Computed values

reaction of the HF2⁻ anion with SiH(GeH3)2–OH (model compound for SiGe) that cleaves the Si–O linkage in water, 3 extra explicit H2O, [etchant] = 1 M, associative pathway; ωB97M-V/C-PCM//B3LYP-D4 (remark: this method missed its lab check); Gibbs energy of the reactant complex relative to the separated reactants (25 °C): 23.6 kJ/mol; Gibbs energy of the first transition state relative to the separated reactants (Si-F forms, 25 °C): 50.2 kJ/mol; Gibbs energy of the intermediate relative to the separated reactants (adduct, 25 °C): 28.2 kJ/mol; Gibbs energy of the second transition state relative to the separated reactants (Si-O breaks and 2 H transfers, 25 °C): 48.5 kJ/mol; Gibbs energy of the product complex relative to the separated reactants (25 °C): 1.0 kJ/mol
reaction of the H2PO4⁻ anion with WO2(OH)–OWO2OH (model compound for WO3) that cleaves the W–O linkage in water, 1 M etchant, 3 more waters treated explicitly, bond from the metal to the incoming group forms first; ωB97M-V/SMD//B3LYP-D4 (remark: this method missed its lab check; includes the metal's uptake of water; the metal may hold too few waters; forms with a further bridge, which can be much lower, were left out); Gibbs energy of the reactant complex relative to the separated reactants (25 °C): -54.4 kJ/mol; Gibbs energy of the first transition state relative to the separated reactants (W-O forms, 25 °C): -44.7 kJ/mol; Gibbs energy of the first intermediate relative to the separated reactants (with the bond whole and a new group other than water on the metal, 25 °C): -70.5 kJ/mol; Gibbs energy of the second transition state relative to the separated reactants (W-O forms, 25 °C): -53.4 kJ/mol; Gibbs energy of the second intermediate relative to the separated reactants (with the bond whole and a new group other than water on the metal, 25 °C): -72.0 kJ/mol; Gibbs energy of the third transition state relative to the separated reactants (W-O breaks, 25 °C): -35.4 kJ/mol
the aqueous cleavage of the Si-C bond of Si(OSiH3)2(OH)-CH3 (a cluster model of a low-k organosilicate) by two HF, 3 further explicit waters, etchant at 1 mol/L, its parts already together, associative path; ωB97M-V/C-PCM//B3LYP-D4 (remark: this method missed its lab check); Gibbs energy of the reactant complex relative to the separated reactants (25 °C): 36.4 kJ/mol; Gibbs energy of the first transition state relative to the separated reactants (Si-F forms and H transfer, 25 °C): 84.5 kJ/mol; Gibbs energy of the intermediate relative to the separated reactants (adduct, 25 °C): 69.4 kJ/mol; Gibbs energy of the second transition state relative to the separated reactants (Si-C breaks and 2 H transfers, 25 °C): 184.2 kJ/mol; Gibbs energy of the product complex relative to the separated reactants (25 °C): -79.2 kJ/mol
aqueous oxidation of the Si(OH)2-Si back bond at an edge site of an H-capped Si10 cluster modelling silicon (100), by H2O2 with HF, 3 more explicit waters, c(etchant) = 1 mol/L, etchant preassembled, oxidation in multiple steps; LC-ωPBE-D3(BJ)/SMD//B3LYP-D4 (remark: this method missed its lab check); Gibbs energy of the reactant complex relative to the separated reactants (25 °C): 8.7 kJ/mol; Gibbs energy of the intermediate relative to the separated reactants (adduct, 25 °C): 68.7 kJ/mol; Gibbs energy of the second transition state relative to the separated reactants (Si-O forms, Si-Si breaks, O-O breaks and 2 H transfers, 25 °C): 102.5 kJ/mol; Gibbs energy of the product complex relative to the separated reactants (25 °C): -503.0 kJ/mol
wet-etch cleavage of the Si-C bond of SiF3-C2H5 by OH⁻ in water (cluster stand-in for an as-deposited or plasma-exposed low-k film), 3 extra explicit H2O, [etchant] = 1 M, associative pathway; r2SCAN-D4/SMD//B3LYP-D4 (remark: this method missed its lab check); Gibbs energy of the reactant complex relative to the separated reactants (25 °C): 32.0 kJ/mol; Gibbs energy of the first transition state relative to the separated reactants (Si-O forms and H transfer, 25 °C): 34.1 kJ/mol; Gibbs energy of the intermediate relative to the separated reactants (adduct, 25 °C): -39.5 kJ/mol; Gibbs energy of the second transition state relative to the separated reactants (Si-O forms, Si-C breaks and H transfer, 25 °C): 84.8 kJ/mol; Gibbs energy of the product complex relative to the separated reactants (25 °C): -150.0 kJ/mol
aqueous oxidation of the Si-Ge bond of Si(OH)2-Ge on an edge of a ten-atom cage cut from silicon and capped with H, as on a (100) face, with Si elsewhere (a cluster model of SiGe) by HO2⁻, with 3 extra water molecules treated explicitly, 1 mol L⁻¹ etchant, oxidation via a multistep mechanism; PBE0-D3(BJ)/SMD//B3LYP-D4 (remark: this method missed its lab check); Gibbs energy of the reactant complex relative to the separated reactants (25 °C): -26.8 kJ/mol; Gibbs energy of the first transition state relative to the separated reactants (Si-O forms, 25 °C): 23.4 kJ/mol; Gibbs energy of the intermediate relative to the separated reactants (adduct, 25 °C): -11.2 kJ/mol; Gibbs energy of the second transition state relative to the separated reactants (Ge-O forms, Si-Ge breaks, O-O breaks and H transfer, 25 °C): -2.0 kJ/mol; Gibbs energy of the product complex relative to the separated reactants (25 °C): -439.7 kJ/mol
water-induced Ge–O bond scission in aqueous Ge(OH)3-OGe(OH)3 (a molecular model of GeO2), 2 additional explicit water molecules, pure water, associative mechanism; LC-ωPBE-D3(BJ)/SMD//B3LYP-D4 (remark: this method missed its lab check); Gibbs energy of the reactant complex relative to the separated reactants (25 °C): 10.7 kJ/mol; Gibbs energy of the first transition state relative to the separated reactants (Ge-O forms, 25 °C): 37.6 kJ/mol; Gibbs energy of the first intermediate relative to the separated reactants (adduct, 25 °C): 31.4 kJ/mol; Gibbs energy of the second intermediate relative to the separated reactants (adduct, 25 °C): 63.3 kJ/mol; Gibbs energy of the product complex relative to the separated reactants (25 °C): 12.9 kJ/mol
aqueous cleavage of the Si-Si bond of Si(NH2)3-SiH3 (a cluster model of silicon-rich nitride) by HF2⁻, 3 extra explicit H2O, [etchant] = 1 M, associative pathway; DLPNO-CCSD(T)/CBS//B3LYP-D4 plus ωB97M-V/SMD solvation (remark: this method missed its lab check); Gibbs energy of the reactant complex relative to the separated reactants (25 °C): 30.1 kJ/mol; Gibbs energy of the first transition state relative to the separated reactants (Si-F forms, 25 °C): 37.6 kJ/mol; Gibbs energy of the first intermediate relative to the separated reactants (adduct, 25 °C): -19.7 kJ/mol; Gibbs energy of the second transition state relative to the separated reactants (Si-F forms, 25 °C): 50.7 kJ/mol; Gibbs energy of the second intermediate relative to the separated reactants (adduct, 25 °C): 10.5 kJ/mol; Gibbs energy of the third transition state relative to the separated reactants (Si-Si breaks, 25 °C): 36.8 kJ/mol
the aqueous cleavage of the In-P bond of In(OH)2(H2O)-PH2 (a cluster model of InP) by HF, 2 further explicit waters, etchant at 1 mol/L, a path on which the metal first binds the new group; r2SCAN-D4/SMD//B3LYP-D4 (remark: this method missed its lab check; includes the metal's uptake of water; the metal may hold too few waters); Gibbs energy of the reactant complex relative to the separated reactants (25 °C): -23.8 kJ/mol; Gibbs energy of the first transition state relative to the separated reactants (H transfer, 25 °C): 45.4 kJ/mol; Gibbs energy of the first intermediate relative to the separated reactants (with the bond whole and no new group other than water on the metal, 25 °C): 10.0 kJ/mol; Gibbs energy of the second transition state relative to the separated reactants (In-F forms and In-O breaks, 25 °C): 33.3 kJ/mol; Gibbs energy of the second intermediate relative to the separated reactants (with the bond whole and a new group other than water on the metal, 25 °C): -2.0 kJ/mol; Gibbs energy of the third transition state relative to the separated reactants (In-P breaks, 25 °C): 7.0 kJ/mol
Si–N bond cleavage in the silicon nitride cluster model Si(OH)F2-NHSiH3 by HF with H3PO4 in aqueous solution, 3 more waters included explicitly, 1 mol dm⁻³ etchant with its components already associated, proceeds associatively; ωB97M-V/SMD//B3LYP-D4 (remark: this method missed its lab check); Gibbs energy of the reactant complex relative to the separated reactants (25 °C): 26.3 kJ/mol; Gibbs energy of the first transition state relative to the separated reactants (Si-F forms, 25 °C): 39.8 kJ/mol; Gibbs energy of the first intermediate relative to the separated reactants (adduct, 25 °C): 5.0 kJ/mol; Gibbs energy of the second transition state relative to the separated reactants (H transfer, 25 °C): 14.3 kJ/mol; Gibbs energy of the second intermediate relative to the separated reactants (adduct, 25 °C): -20.6 kJ/mol; Gibbs energy of the product complex relative to the separated reactants (25 °C): -48.0 kJ/mol
aqueous cleavage of the Si-B bond of SiH2(OH)-BH3⁻ (a cluster model of boron-doped silicon) by water (helped by H3PO4), direct mechanism with no adduct intermediate, 3 additional explicit waters, etchant concentration 1 mol/L; ωB97M-V/C-PCM//B3LYP-D4 (remark: this method missed its lab check); Gibbs energy of the reactant complex relative to the separated reactants (25 °C): 7.4 kJ/mol; Gibbs energy of the first transition state relative to the separated reactants (H transfer, 25 °C): 72.8 kJ/mol; Gibbs energy of the intermediate relative to the separated reactants (with the bond whole, 25 °C): 16.6 kJ/mol; Gibbs energy of the second transition state relative to the separated reactants (Si-O forms and Si-B breaks, 25 °C): 19.0 kJ/mol; Gibbs energy of the product complex relative to the separated reactants (25 °C): -72.9 kJ/mol
low-k OSG Si-C scission by OH⁻(aq) with N(CH3)4⁺(aq) (cluster model Si(OSiH3)2(OH)-CH3), 3 more waters included explicitly, 1 mol dm⁻³ etchant with its components already associated, proceeds associatively; r2SCAN-D4/SMD//B3LYP-D4 (remark: this method missed its lab check); Gibbs energy of the reactant complex relative to the separated reactants (25 °C): -19.8 kJ/mol; Gibbs energy of the first transition state relative to the separated reactants (Si-O forms, 25 °C): 50.2 kJ/mol; Gibbs energy of the intermediate relative to the separated reactants (adduct, 25 °C): 27.3 kJ/mol; Gibbs energy of the second transition state relative to the separated reactants (Si-C breaks and H transfer, 25 °C): 121.7 kJ/mol; Gibbs energy of the product complex relative to the separated reactants (25 °C): -106.9 kJ/mol
the aqueous cleavage of the Si-N bond of Si(OH)3-NH2 (a cluster model of silicon nitride) by HF, 1 further explicit water, etchant at 1 mol/L, associative path; PBE0-D3(BJ)/SMD//B3LYP-D4 (remark: this method missed its lab check); Gibbs energy of the reactant complex relative to the separated reactants (25 °C): 3.3 kJ/mol; Gibbs energy of the first transition state relative to the separated reactants (Si-F forms, 25 °C): 28.1 kJ/mol; Gibbs energy of the intermediate relative to the separated reactants (adduct, 25 °C): -49.6 kJ/mol; Gibbs energy of the second transition state relative to the separated reactants (Si-N breaks, 25 °C): -30.0 kJ/mol; Gibbs energy of the product complex relative to the separated reactants (25 °C): -52.0 kJ/mol
Si–N bond cleavage in the silicon nitride cluster model Si(NH2)F2-NHSiH3 by HF with HCl in aqueous solution, 3 more waters included explicitly, 1 mol dm⁻³ etchant with its components already associated, proceeds associatively; ωB97M-V/C-PCM//B3LYP-D4 (remark: this method missed its lab check); Gibbs energy of the reactant complex relative to the separated reactants (25 °C): 4.5 kJ/mol; Gibbs energy of the first transition state relative to the separated reactants (Si-F forms, 25 °C): 8.5 kJ/mol; Gibbs energy of the first intermediate relative to the separated reactants (adduct, 25 °C): -41.6 kJ/mol; Gibbs energy of the second transition state relative to the separated reactants (2 H transfers, 25 °C): -35.9 kJ/mol; Gibbs energy of the second intermediate relative to the separated reactants (adduct, 25 °C): -53.4 kJ/mol; Gibbs energy of the third intermediate relative to the separated reactants (adduct, 25 °C): -114.8 kJ/mol
the aqueous cleavage of the Si-O bond of Si(OH)3-OH by acid hydrolysis with H3O⁺, no further explicit waters, etchant at 1 mol/L, associative path; PBE0-D3(BJ)/SMD//B3LYP-D4 (remark: this method missed its lab check; with so few waters the separated reactants lie too high, so the etchant seems too reactive); Gibbs energy of the reactant complex relative to the separated reactants (25 °C): -7.8 kJ/mol; Gibbs energy of the first transition state relative to the separated reactants (Si-O forms, 25 °C): 44.6 kJ/mol; Gibbs energy of the intermediate relative to the separated reactants (adduct, 25 °C): 26.1 kJ/mol; Gibbs energy of the second transition state relative to the separated reactants (Si-O breaks, 25 °C): 44.0 kJ/mol; Gibbs energy of the product complex relative to the separated reactants (25 °C): -7.1 kJ/mol
the aqueous cleavage of the Si-Si bond of SiH3-SiH3 (a cluster model of silicon) by F⁻, 2 further explicit waters, etchant at 1 mol/L, associative path; LC-ωPBE-D3(BJ)/SMD//B3LYP-D4 (remark: this method missed its lab check); Gibbs energy of the reactant complex relative to the separated reactants (25 °C): 32.3 kJ/mol; Gibbs energy of the first transition state relative to the separated reactants (Si-F forms, 25 °C): 50.2 kJ/mol; Gibbs energy of the first intermediate relative to the separated reactants (adduct, 25 °C): 45.6 kJ/mol; Gibbs energy of the second intermediate relative to the separated reactants (with the bond broken and a new group on the center, 25 °C): 97.7 kJ/mol; Gibbs energy of the third intermediate relative to the separated reactants (with the bond broken and a new group on the center, 25 °C): 91.1 kJ/mol; Gibbs energy of the fourth transition state relative to the separated reactants (H transfer, 25 °C): 84.7 kJ/mol
water-induced Sc–N bond scission in aqueous Sc(OH)F(H2O)-NHSc(OH)2(H2O) (a molecular model of ScN), +3 explicit H2O, pure H2O, hydrolysis; PBE0-D3(BJ)/SMD//B3LYP-D4 (remark: this method missed its lab check; includes the metal's uptake of water; the metal may hold too few waters; forms with a further bridge, which can be much lower, were left out); Gibbs energy of the reactant complex relative to the separated reactants (25 °C): -52.5 kJ/mol; Gibbs energy of the transition state relative to the separated reactants (Sc-N breaks and H transfer, 25 °C): -5.4 kJ/mol; Gibbs energy of the product complex relative to the separated reactants (25 °C): -119.0 kJ/mol
aqueous-phase oxidation of GeH2(OH)-SnH3 (a model cluster for GeSn) with H2O2 at the Ge-Sn bond, with 3 extra water molecules treated explicitly, 1 mol L⁻¹ etchant, oxidation via a multistep mechanism; r2SCAN-D4/SMD//B3LYP-D4 (remark: this method missed its lab check); Gibbs energy of the reactant complex relative to the separated reactants (25 °C): 17.2 kJ/mol; Gibbs energy of the first transition state relative to the separated reactants (Ge-O forms and 2 H transfers, 25 °C): 74.4 kJ/mol; Gibbs energy of the intermediate relative to the separated reactants (adduct, 25 °C): 71.0 kJ/mol; Gibbs energy of the second transition state relative to the separated reactants (Sn-O forms, Ge-Sn breaks and O-O breaks, 25 °C): 93.7 kJ/mol; Gibbs energy of the product complex relative to the separated reactants (25 °C): -344.0 kJ/mol
F⁻-mediated scission of the Si–O bond of Si(CF3)(OH)2-OSiH3, a cluster model of a low-κ film or a silane monolayer, in water, 3 extra explicit H2O, [etchant] = 1 M, associative pathway; ωB97M-V/SMD//B3LYP-D4 (remark: this method missed its lab check); Gibbs energy of the reactant complex relative to the separated reactants (25 °C): 5.7 kJ/mol; Gibbs energy of the first transition state relative to the separated reactants (Si-F forms, 25 °C): 16.8 kJ/mol; Gibbs energy of the intermediate relative to the separated reactants (adduct, 25 °C): -23.9 kJ/mol; Gibbs energy of the second transition state relative to the separated reactants (Si-O breaks, 25 °C): 58.2 kJ/mol; Gibbs energy of the product complex relative to the separated reactants (25 °C): -10.0 kJ/mol
wet-etch step in which aqueous NH2O⁻ breaks the Si-H bond in silicon native oxide (modeled as the cluster Si(OSiH3)2(SiH3)-H), 3 extra explicit H2O, [etchant] = 1 M, associative pathway; PBE0-D3(BJ)/SMD//B3LYP-D4 (remark: this method missed its lab check); Gibbs energy of the reactant complex relative to the separated reactants (25 °C): 34.5 kJ/mol; Gibbs energy of the intermediate relative to the separated reactants (adduct, 25 °C): -12.3 kJ/mol; Gibbs energy of the second transition state relative to the separated reactants (Si-H breaks and H transfer, 25 °C): 34.9 kJ/mol; Gibbs energy of the product complex relative to the separated reactants (25 °C): -79.9 kJ/mol
Si–N bond cleavage by aqueous HF2⁻ in the silicon nitride cluster model Si(NH2)3-NH2, no extra explicit H2O, [etchant] = 1 M, associative mechanism; LC-ωPBE-D3(BJ)/SMD//B3LYP-D4 (remark: this method missed its lab check; with so few waters the separated reactants lie too high, so the etchant seems too reactive); Gibbs energy of the reactant complex relative to the separated reactants (25 °C): 24.7 kJ/mol; Gibbs energy of the first transition state relative to the separated reactants (Si-F forms, 25 °C): 70.3 kJ/mol; Gibbs energy of the first intermediate relative to the separated reactants (adduct, 25 °C): 7.8 kJ/mol; Gibbs energy of the second intermediate relative to the separated reactants (adduct, 25 °C): 8.3 kJ/mol; Gibbs energy of the second transition state relative to the separated reactants (Si-N breaks, 25 °C): 37.5 kJ/mol; Gibbs energy of the product complex relative to the separated reactants (25 °C): -27.0 kJ/mol
the aqueous oxidation of the Si-Si bond of SiF-Si at a corner of a ten-atom cage cut from silicon and capped with H, as on a (111) face (a cluster model of silicon) by H2O2 with NH3, 3 further explicit waters, etchant at 1 mol/L, its parts already together, multistep oxidation; ωB97M-V/SMD//B3LYP-D4 (remark: this method missed its lab check); Gibbs energy of the reactant complex relative to the separated reactants (25 °C): 29.3 kJ/mol; Gibbs energy of the first transition state relative to the separated reactants (Si-O forms and H transfer, 25 °C): 40.9 kJ/mol; Gibbs energy of the intermediate relative to the separated reactants (adduct, 25 °C): 24.8 kJ/mol; Gibbs energy of the second transition state relative to the separated reactants (Si-O forms, Si-Si breaks, O-O breaks and H transfer, 25 °C): 34.3 kJ/mol; Gibbs energy of the product complex relative to the separated reactants (25 °C): -490.5 kJ/mol
the aqueous cleavage of the Si-N bond of Si(CH3)(NH2)2-NHSiH3 (a cluster model of SiCN) by H3PO4 with H3O⁺, 3 further explicit waters, etchant at 1 mol/L, its parts already together, associative path; r2SCAN-D4/SMD//B3LYP-D4 (remark: this method missed its lab check); Gibbs energy of the reactant complex relative to the separated reactants (25 °C): -43.8 kJ/mol; Gibbs energy of the first transition state relative to the separated reactants (Si-O forms, 25 °C): -23.3 kJ/mol; Gibbs energy of the first intermediate relative to the separated reactants (adduct, 25 °C): -92.9 kJ/mol; Gibbs energy of the second transition state relative to the separated reactants (H transfer, 25 °C): -58.9 kJ/mol; Gibbs energy of the second intermediate relative to the separated reactants (adduct, 25 °C): -66.4 kJ/mol; Gibbs energy of the third transition state relative to the separated reactants (Si-N breaks, 25 °C): -49.7 kJ/mol
Ge-Ge bond oxidation of Ge(GeH3)2(OH)-GeH3 (germanium cluster model) by peracetic acid with HF in aqueous solution, 3 more explicit waters, c(etchant) = 1 mol/L, etchant preassembled, oxidation in multiple steps; PBE0-D3(BJ)/SMD//B3LYP-D4 (remark: this method missed its lab check); Gibbs energy of the reactant complex relative to the separated reactants (25 °C): 7.4 kJ/mol; Gibbs energy of the intermediate relative to the separated reactants (adduct, 25 °C): 25.4 kJ/mol; Gibbs energy of the second transition state relative to the separated reactants (2 Ge-O bonds form, Ge-Ge breaks and O-O breaks, 25 °C): 90.2 kJ/mol; Gibbs energy of the product complex relative to the separated reactants (25 °C): -347.7 kJ/mol